Cu3Si2 (R-3m) by PET-OMat-S (machine-learned potential) (remark: without LO-TO splitting) => ω_max(Γ) 323 cm-1
Mg3AlB8 (P6/mmm) by optB88-vdW => density of electronic states g(E) within roughly 0.4 eV on either side of the Fermi level 0.185 states/eV per atom
Y3CuAg2Al3 (P-62m) by r2SCAN meta-GGA => density of electronic states g(E) within roughly 0.4 eV on either side of the Fermi level 0.498 states/eV per atom, energy relative to the composition-weighted average of YAgAl and YCuAl in their P-62m forms -18.66 meV atom⁻¹
Ge3Si3N8 (P-6), neutral F interstitial, 28-atom cell, from the pure elements by GGA-PBEsol => energy of formation -0.47 eV
SrAgSi (P63/mmc), Ca substituting for Sr, 1 in 8 by r2SCAN+SOC (remark: doubtful: it includes the strain energy of another functional's geometry) => ΔE_sub 0.14 eV
(100) FeCo5Zn2 surface (I4/mmm), 3.9 Å film by r2SCAN meta-GGA => computed bandgap energy 0.00 eV
BaCoSi2, (100)-oriented film, about 10 Å thick (on the ordered crystal's own axes), with La for the outermost Ba by HSE06 hybrid DFT => density of electronic states g(E) within roughly 0.2 eV on either side of the Fermi level 0.560 states/eV per atom
ordered WS1.4Se0.6 (Cm), ultrathin sheet, 2 layers by rVV10 => electron effective mass 0.33 mₑ
Au3Zn2Cu6 (C2/m) by r2SCAN meta-GGA => formation energy per atom -0.10 eV per atom
Mg2Pb5S4Se3 (Cm), Bi substituting for Se (site 2 of 3), 1 in 9 by BEEF-vdW (remark: doubtful: it includes the strain energy of another functional's geometry) => ΔE_sub 2.76 eV
ordered Cd0.6Zn0.4Te (Cm) by HSE06 hybrid DFT => average distance d_avg from Te to the 4 nearest atoms 2.771 Å
Nb5S2 (P-1), C(i)[0], 28-atom cell by r2SCAN meta-GGA => density of electronic states g(E) within roughly 0.4 eV on either side of the Fermi level 0.656 states/eV per atom
(010) Ti2TaNbO8 surface (Immm), 9.9 Å film by GGA-PBEsol => density of electronic states g(E) within roughly 0.2 eV on either side of the Fermi level 0.385 states/eV per atom, electron spin polarization in an energy window around EF 30.42 %, max. atomic spin moment ms 0.598 Bohr magnetons
PdCoO2 delafossite, Rh(Co), 1 in 7 by r2SCAN meta-GGA => ΔE_sub 1.52 eV
(11-20) Hf2CSi surface (P6_3/mmc), 6.5 Å film by GGA-PBEsol => specific surface energy 2.40 J/m^2
BaLa2RuO6 (R-3), Hf(La), 1 in 8 by GGA-PBEsol => a-axis length 6.191 Å, lattice parameter c 13.78 Å, average distance from the impurity site to the 6 nearest atoms 2.124 Å, relative change in volume per atom -1.899 %
VFe2Pt2, (001)-oriented film, about 8 Å thick ({110} on the underlying tetragonal axes) by r2SCAN meta-GGA (remark: doubtful) => magnetic moment per atom 0.89 μB/atom
Cr3Ni5 (Cmmm), Cu substituting for Ni (site 1 of 3), 1 in 20 by r2SCAN meta-GGA (remark: doubtful) => density of electronic states g(E) within roughly 0.4 eV on either side of the Fermi level 1.038 states/eV per atom, electron spin polarization in an energy window around EF 18.99 %, net spin magnetic moment per cell 17 Bohr magnetons, max. atomic spin moment ms 2.738 Bohr magnetons
orthorhombic InVO4 by GGA-PBEsol => formation energy per atom -2.12 eV per atom
Ta3B4 (Immm), In(Ta) (7-fold site), 6.67% In by GGA-PBEsol => density of electronic states g(E) within roughly 0.4 eV on either side of the Fermi level 0.246 states/eV per atom
(101) W4Rh5Zn surface (P4/mmm), 5.4 Å film by HSEsol => density of electronic states g(E) within roughly 0.2 eV on either side of the Fermi level 0.707 states/eV per atom
Rh5Cu2 (Immm) by PET-OMAD-S (machine-learned potential) => average volume per atom 13.0 Å³ per atom
Ti4CoSn (P4/mcc), (101) surface, 8.0 Å film by DFT-LDA => density of electronic states g(E) within roughly 0.2 eV on either side of the Fermi level 1.386 states/eV per atom
CsCaMnCl6 (C2) by DFT-LDA => magnetic moment per atom 0.44 μB/atom